DFT results

r2SCAN run on MoP [P-6m2], WC-type structure, in tension along [10-10], other stresses relaxed finished: smallest Christoffel matrix eigenvalue ρv² over all directions at 17.5% tensile strain = 16.5 GPa
r2SCAN run on molybdenum [Im3̄m, #229], under [110] uniaxial tensile stress (remark: past the first instability in r2SCAN) finished: smallest Christoffel matrix eigenvalue ρv² over all directions at 22.5% tensile strain = -6.9 GPa, smallest Christoffel matrix eigenvalue ρv² over all directions at 25% tensile strain = -21.2 GPa